Computed values

compound & space group & case & experimental value & method & remark & result \\
\hline
Ge$_{2}$CO$_{2}$ & I$\bar{4}$m2 & (001) biaxial strain, ε = -3% & - & GW (G0W0 from PBEsol) & - & calculated E$_{g}$ (direct) 3.096 eV \\
K5Cl4I & P4/mmm & - & - & DFT-PBE & without LO-TO splitting & highest Γ-point phonon frequency 185 cm-1 \\
NbSi & Cmmm & - & - & optB88-vdW & - & calculated energy band gap 0.00 eV \\
rock-salt TiN & Fm-3m & -1% biaxial strain in the (001) plane & - & RPBE & - & near-Fermi-level density of states (DOS, window half-width ≈ 0.2 eV) 0.428 states/eV per atom; avg. Fermi velocity v$_{F}$ 6.980 10⁵ m/s; E$_{strained}$ − E$_{unstrained}$ 4.080 meV atom⁻¹; average in-plane stress (tensile positive) -6.732 GPa \\
Mg$_{6}$S$_{4}$SeTe & P3m1 & - & - & PET-MAD-S 1.6 (machine-learned potential) & - & volume 24.9 Å3/atom \\
HfNbN$_{2}$ & C2/m & ε = +2.4% along [100], all other strain components zero & - & DFT-PBE & - & near-Fermi-level density of states (DOS, window half-width ≈ 0.2 eV) 0.350 states/eV per atom; σ (uniaxial, tension positive) 11.02 GPa \\
cubic CaTiO$_{3}$ & - & - & CaTiO3 (Pnma): Debye temperature = 750 K (calorimetric, from low-temperature heat capacity); CaTiO3 (perovskite, Pnma): Poisson's ratio = 0.25, longitudinal speed of sound = 8.84 km/s (isotropic aggregate), transverse speed of sound = 5.07 km/s (isotropic aggregate value) & DFT-PBE & - & Poisson's ratio (Hill) 0.254; v$_{L}$ (polycrystal) 9.043 km/s; transverse wave speed c$_{T}$ in a polycrystalline solid 5.192 km/s; elastic Debye temperature θ$_{D}$ 756.0 K \\
Mg2Sc2AlGaO8 & Pm & -0.8% uniaxial strain along [100] & - & DFT (LDA) & - & lattice constant a 5.569 Å; b 3.251 Å; length of lattice vector c 8.458 Å; calculated density 4.037 g/cm³; average nearest-neighbour interatomic distance 1.925 Å; shortest bond length from Ga to its first coordination sphere 1.897 Å \\
inverse perovskite Ca$_{3}$SnO & - & +0.75% strain applied along the [001] axis & - & DFT (LDA) & - & lowest zone-centre optic mode frequency (negative when imaginary) 117.2 cm-1 \\
ordered WS$_{1.5}$Se$_{0.5}$ & Pmm2 & +2% strain applied along the [001] axis & - & GFN1-xTB (tight binding) & - & volume 17.7 Å3/atom \\
TiSnS$_{4}$ & - & nanosheet & - & DFT-PBEsol & doubtful & work function Φ 6.41 eV \\
NaFeNb2O6 & P4/mmm & - & - & DFT-PBE & - & near-Fermi-level density of states (DOS, window half-width ≈ 0.2 eV) 0.593 states/eV per atom; spin polarization ratio near the Fermi energy -73.38 %; maximum spin magnetic moment on a single atom 3.250 Bohr magnetons \\
Co$_{2}$InAsO$_{6}$ & R3 & - & - & PBE+U & - & volume 10.9 Å3/atom \\
RuAl$_{5}$Cu & P$\bar{6}$m2 & - & - & SevenNet-l3i5 (machine-learned potential) & - & volume 15.0 Å3/atom \\
Sc$_{2}$AlN$_{3}$ & I4/mmm & (110) biaxial strain, ε = -1.2% & - & DFT-PBE & doubtful & lowest zone-centre optic mode frequency (negative when imaginary) -78.28 cm-1 \\
ordered Al$_{0.75}$Ga$_{0.25}$P & I422 & at a pressure of 3 GPa & - & PET-OMat-S (machine-learned potential) & - & volume 15.9 Å3/atom \\